Within r²SCAN, the (110) surface of HfZrGa2 in I41md (4.1 Å film) (remark: doubtful) is found to have an ionisation energy of 4.50 eV.